Crystal	Symmetry	Case	Functional	Remark	Result
transition state of the gas-phase oxidative addition Ir(Me-amd)(CO)2 + Si2H6 → Ir(Me-amd)(SiH3)2(CO)2	-	singlet path; Me-amd: N,N'-dimethylacetamidinate	ωB97X-D3(BJ)	-	magnitude of the imaginary wavenumber 206 1/cm; net Hirshfeld charge on the first reactant moiety 0.16 e
Pd_4/TaC(100) (clean surface)	-	best structure from the search, no reaction with the substrate	GGA-PBEsol	the same calculation in r2SCAN+rVV10 missed its lab check	binding energy per atom relative to isolated adatoms (positive = bound) 0.51 eV; energy to remove one atom from the cluster as an isolated adatom 0.86 eV; formation energy per atom with respect to bulk metal 0.22 eV; average binding energy per atom of the supported cluster, free-atom reference (positive = bound) 4.23 eV; splitting energy into 2-atom + 2-atom adsorbed clusters 0.81 eV
MoF6(ads) → MoF5(ads) + F(ads) on MoSi2(112) (tetragonal, Si termination, I precoverage 4.8 nm⁻²)	-	slab area 1.24 × 10⁻¹⁴ cm² per cell	optB88-vdW//rev-vdW-DF2	the same calculation in rev-vdW-DF2 missed its lab check on clean surfaces' barriers; the surface itself rearranges; the layer rearranges into a higher form than its reference, and a lower one may exist; a ligand has nearly left the adsorbed molecule	forward barrier Ea,fwd, referenced to the adsorbed reactant 0.26 eV
4-layer GaS with AbbA CaaC AbbA BaaB stacking	-	site order: bottom to top, uppercase = anion	r2SCAN+rVV10	not checked against measurements	share of the CBM partial charge density in layer 1 from the bottom 5 %; share of the CBM partial charge density in layer 2 from the bottom 30 %; share of the CBM partial charge density in layer 3 from the bottom 45 %; share of the CBM partial charge density in layer 4 from the bottom 21 %
C-type yttrium(III) oxide	-	pair made of a missing Y atom and a N-for-O substitution, charge +1, spin 1/2, on the Y site with 6 O at a mean 2.28 Å, about C1 symmetry, nucleus: O with 1 N at 1.36 Å and 3 Y at 2.43 to 2.74 Å, 1.36 Å from the atom with the most spin, mean of 2 alike	HSE	-	¹⁷O HFC principal value Aii (lowest in magnitude) 8.75 MHz; ¹⁷O A-tensor eigenvalue of intermediate magnitude 11.1 MHz; largest-magnitude principal value of the ¹⁷O hyperfine tensor -69.7 MHz; core contribution to the ¹⁷O Fermi contact term 20.1 MHz
non-crystalline In-Zn oxide of metal composition In:Zn = 1:1	-	O atom (bonded to 1 In and 3 Zn; 2.80 Å from the defect) at an O vacancy holding one H (charge -1; as H on metal; the missing O was bonded to 1 In and 3 Zn; nearest metals Zn at 2.2 Å, Zn at 2.2 Å, Zn at 2.2 Å, In at 2.3 Å and Zn at 2.7 Å)	r²SCAN	not checked against measurements; a learned potential made the glass; it may ionize in a larger cell; metals trap two of the electrons, and in HSE06 such forms are almost never as stable as charge +1; without the cell's charged background, about 0.2 eV higher per unit of positive charge; with the core hole its sign may differ	initial-state contribution to the O 1s binding energy shift from the average over O atoms in the defect-free film 0.24 eV; initial-state O 1s core-level shift (CLS) from the same atom's binding energy in the pristine structure 0.06 eV
Hf(NEtMe)4 adsorbed on Si0.5Ge0.5(100), with OH on each dimer's Si and H on its Ge, on alternate sides of the row	-	coverage 0.41 per nm², reacted: HfC12H33N4 (with H from the surface, on O)	r2SCAN+rVV10	not checked against measurements; one random arrangement of the alloy; other products may be lower	reactive chemisorption energy, gas-phase reference (negative = exothermic) -2.34 eV
IGZO	P2/m	pair made of an O interstitial and an Al-for-Ga substitution, ordered cations, spin moment of 1 μB in the +1 charge state and 0 μB in the 0 charge state	DD-r2SCAN	from an extrapolated curve; such values missed their lab check	E(q = +1, Req of q = 0) − E(q = +1, Req of q = +1) 1.34 eV; HR factor, q = +1, starting at the q = 0 geometry 37